(11-20)-oriented CuPt-ordered InGaSb2 surface in R3m, No. 160, 4.5 Å slab | DFT (PBE) | mean nearest-neighbour distance 2.698 Å | film thickness measured between the outermost atomic centers 3.075 Å | shortest interatomic distance d_min 2.646 Å
(11-20)-oriented NaBiSe2 surface in R3m, No. 160, 7.4 Å slab | DFT (PBEsol) | mean nearest-neighbour distance 2.671 Å | film thickness measured between the outermost atomic centers 5.138 Å | shortest interatomic distance d_min 2.571 Å
(010)-oriented Ga2AlPAs2 surface in Cm, No. 8, 7.9 Å slab | r2SCAN meta-GGA | mean nearest-neighbour distance 2.369 Å | film thickness measured between the outermost atomic centers 6.490 Å | shortest interatomic distance d_min 2.320 Å
α-TiO in C2/m, (010) surface, 4.1 Å film | DFT-LDA | mean nearest-neighbour distance 2.001 Å | film thickness measured between the outermost atomic centers 2.443 Å | shortest interatomic distance d_min 1.991 Å
(0001)-oriented Pd2In3 surface in P-3m1, No. 164, 16.9 Å slab | DFT (PBE) | mean nearest-neighbour distance 2.786 Å | film thickness measured between the outermost atomic centers 15.17 Å | shortest interatomic distance d_min 2.734 Å
(0001)-oriented hexagonal NbSi2 surface, 10.9 Å slab | r2SCAN meta-GGA | mean nearest-neighbour distance 2.576 Å | film thickness measured between the outermost atomic centers 8.835 Å | shortest interatomic distance d_min 2.548 Å
(110)-oriented Ta2NbC2Si surface in I4mm, No. 107, 8.7 Å slab | DFT (PBE) | mean nearest-neighbour distance 2.195 Å | film thickness measured between the outermost atomic centers 7.130 Å | shortest interatomic distance d_min 2.063 Å
RhPt in P4/mmm, (110) surface, 11.6 Å film | DFT (PBEsol) | mean nearest-neighbour distance 2.684 Å | film thickness measured between the outermost atomic centers 9.524 Å | shortest interatomic distance d_min 2.664 Å
(001)-oriented bcc In surface, 5.6 Å slab | r2SCAN meta-GGA | mean nearest-neighbour distance 3.235 Å | film thickness measured between the outermost atomic centers 3.681 Å | shortest interatomic distance d_min 3.235 Å
TaNbW2Mo2 in Amm2, (010) surface, 6.8 Å film | DFT (PBEsol) | mean nearest-neighbour distance 2.712 Å | film thickness measured between the outermost atomic centers 4.630 Å | shortest interatomic distance d_min 2.679 Å
(010)-oriented orthorhombic PtSi surface, 3.6 Å slab | DFT (PBE) | mean nearest-neighbour distance 2.449 Å | film thickness measured between the outermost atomic centers 2.649 Å | shortest interatomic distance d_min 2.449 Å
(001)-oriented Ni3Cd2Sn2 surface in C2/m, No. 12, 14.7 Å slab | DFT (PBE) | mean nearest-neighbour distance 2.572 Å | film thickness measured between the outermost atomic centers 13.16 Å | shortest interatomic distance d_min 2.486 Å